DFT results

Task: estimate the GGA-PBE result for a (10$\bar{1}$1) slab of rhombohedral PdNi in R$\bar{3}$m, #166 (d$_{slab}$ = 7.0 Å).
Answer: density of electronic states g(E) within roughly 0.2 eV on either side of the Fermi level 1.698 states/eV per atom, electron spin polarization in an energy window around E$_{F}$ -69.04 % and largest single-site spin moment (m$_{max}$) 0.887 Bohr magnetons

Q: What does r²SCAN give for Heusler TiCo2Mn in Fm-3m (remark: doubtful)?
A: The net spin moment is 1.3 Bohr magnetons per atom.

Task: estimate the GGA-PBE result for a (110) slab of orthorhombic TiGeSi in F222, #22 (d$_{slab}$ = 8.4 Å).
Answer: density of electronic states g(E) within roughly 0.2 eV on either side of the Fermi level 0.559 states/eV per atom

Task: estimate the HSE result for a two-dimensional structure of rhombohedral WSTe in R3m, #160 (1L nanosheet) (remark: doubtful).
Answer: ionization potential (IP) 4.7 eV

Task: estimate the GGA-PBEsol result for a (100) slab of orthorhombic MgZn$_{3}$S$_{4}$ in Pmn2$_{1}$, #31 (d$_{slab}$ = 5.7 Å).
Answer: conduction band minimum below the vacuum level 3.3 eV

Task: estimate the DFT-LDA result for the (100) surface of SrSnP in P4/nmm (4.3 Å film) (remark: doubtful: it includes the strain energy of another functional's geometry).
Answer: surface energy 0.9 J/m2

Q: What does DFT-LDA give for the neutral Ti self-interstitial (Ti$_\text{i}$) in orthorhombic BaSrTiSnO$_{6}$ in Pmm2, #25 (cell size N$_{atoms}$ = 30)?
A: The maximum change in position of a host atom is 0.860 angstrom.

Q: What does GGA-PBEsol give for a (001) slab of rocksalt BaSe in Fm$\bar{3}$m, #225 (d$_{slab}$ = 13.1 Å)?
A: The conduction band minimum below the vacuum level is 2.5 eV.
When BaSe (cubic, Fm-3m) is measured, the electron affinity is 0.95 eV (298 K).

Q: What does GGA-PBEsol give for a F atom occupying an O lattice site (F$_\text{O}$) (site 1 of 4) in monoclinic GeSiO$_{4}$ in P2$_{1}$, #4 (substitution level 1/16) (remark: doubtful)?
A: The lattice parameter b is 5.045 angstrom and the volume change per atom is 5.569 %.

Q: What does PBE0 give for a neutral In-site vacancy (V$_\text{In}$) (next to 4 Sb) in trigonal InAlSbAs in P3m1, #156 (cell size N$_{atoms}$ = 36) (remark: doubtful: the moment doesn't fit the electron count, so bands are partly filled on this k-mesh)?
A: The total magnetization of the cell is 1.498 Bohr magnetons and the largest single-site spin moment (m$_{max}$) is 0.088 Bohr magnetons.

Q: What does GGA-PBE give for the (10-11) surface of akimotoite (MgSiO3) in R-3 (7.9 Å film)?
A: The ionization potential (IP) is 5.5 eV.

Q: What does r²SCAN give for a (11$\bar{2}$0) slab of rhombohedral KYS$_{2}$ in R$\bar{3}$m, #166 (d$_{slab}$ = 6.1 Å)?
A: The conduction band minimum below the vacuum level is 2.3 eV.

Task: estimate the GGA-PBEsol result for a (110) slab of tetragonal YSc$_{4}$N$_{5}$ in I4/mmm, #139 (d$_{slab}$ = 9.1 Å).
Answer: surface energy 1.2 J/m2

Q: What does GGA-PBEsol give for hexagonal MgMn$_{6}$Sn$_{6}$ in P6/mmm, #191?
A: The net spin moment is 1.0 Bohr magnetons per atom.

Task: estimate the HSE06@PBE result for rock-salt NaBr in Fm-3m.
Answer: computed minimum direct energy gap 5.338 eV
Measurements on it find a band gap of 7.5 eV (NaCl structure).

Q: What does RPBE give for a two-dimensional structure of alpha-PbO (1L nanosheet)?
A: The ionization potential (IP) is 4.5 eV.